We ran LAK on r2SCAN geometries on an O atom (bonded to 1 In and 2 Ga at 1.81 to 2.14 Å) in a-InGaZnO$_4$ at a low density of 5.24 g/cm³ (non-defective cell, melt-quench realization 2) (remark: such values missed their lab check; a learned potential made the glass) and found that its ¹⁷O quadrupole coupling constant (C_Q) is 4.78 MHz.